Simulation summary

1. diamond cubic Si [Fd-3m], interstitial Hf, charge 0, spin 1, about C3v symmetry, nucleus: Si with 4 Si at 2.33 to 2.48 Å and 1 Hf at 2.82 Å, 2.82 Å from the atom with the most spin, mean of 3 alike: PBEsol on HSE06 geometries (remark: the ground state is unsure; sensitive to the k-mesh) spin density integrated over the atom's Voronoi cell 0.060 electrons
2. monoclinic HfO2 [P21/c], Ru on Hf's site, charge +2, spin 1, about C1 symmetry, nucleus: Ru with 7 O at 1.85 to 2.13 Å, part of the defect and with the most spin: PBEsol on HSE06 geometries spin density integrated over the atom's Voronoi cell 1.168 electrons
3. 4H-SiC [P63mc], interstitial Si, 4H polytype, charge +3, spin 1/2, about C3v symmetry, nucleus: C with 4 Si at 1.88 to 1.90 Å, 4.47 Å from the atom with the most spin: r2SCAN on HSE06 geometries (remark: this charge is never the stable one) spin density integrated over the atom's Voronoi cell 0.002 electrons